DFT (PBEsol) run on hexagonal NaK2P [P63/mmc] finished: ΔE_f = -0.29 eV/atom
r2SCAN meta-GGA run on monoclinic Ni2Pd2TiZr2As4 [Pm], +1.5% equibiaxial strain in (001) finished: maximum distance from Ni to its first-shell neighbors = 2.861 Å, out-of-plane strain ε_⊥ for the (001) orientation = -1.160 %